Simulation summary

Ni by r2SCAN -> net spin moment 0.71 μB per atom; vs experiment: saturation moment per atom = 0.6 μB (fcc)
cubic perovskite PbSnO3, at 9 GPa by PBEsol (remark: doubtful) -> hole effective mass mh* harmonically averaged over directions 1.413 m_0